Task: estimate the optPBE-vdW result for MoTi2Ge2Si4 (space group C222, No. 21).
Answer: ΔHf -0.4 eV per atom

Q: What does rev-vdW-DF2 give for Sn5Si3 (space group Cm, No. 8)?
A: The ΔHf is 0.1 eV per atom.

Q: What does SevenNet-l3i5 (machine-learned potential) give for Zn4Ru6SiGe (space group C2/m, No. 12)?
A: The ΔHf is -0.1 eV per atom.

Q: What does DFT-PBEsol give for Na2RbP (space group Fm-3m, No. 225)?
A: The ΔHf is -0.2 eV per atom.

Task: estimate the mBEEF result for Be4NaAs3 (space group R-3m, No. 166).
Answer: ΔHf -0.3 eV per atom

Q: What does DFT-PBEsol give for Zn2Hg2MgSe5 (space group I-4m2, No. 119)?
A: The ΔHf is -0.6 eV per atom.

Q: What does DFT-HSE06 give for OsFrF6 (space group R-3m, No. 166)?
A: The ΔHf is -2.3 eV per atom.

Q: What does DFT-PBEsol give for Sn3SrSe4 (space group Pm-3m, No. 221)?
A: The ΔHf is -0.8 eV per atom.

Q: What does r2SCAN+rVV10+SOC give for SrAs3 (space group C2/m, No. 12) (remark: doubtful: it includes the strain energy of another functional's geometry)?
A: The ΔHf is -0.7 eV per atom.

Task: estimate the RPA@r2SCAN result for TaNaSe2 (space group P-6m2, No. 187).
Answer: ΔHf -1.1 eV per atom

Task: estimate the RPA@r2SCAN result for TiCo2Si2 (space group I4/mmm, No. 139).
Answer: ΔHf -0.5 eV per atom

Q: What does SOGGA give for LaCaSi2 (space group Pmc21, No. 26)?
A: The ΔHf is -0.7 eV per atom.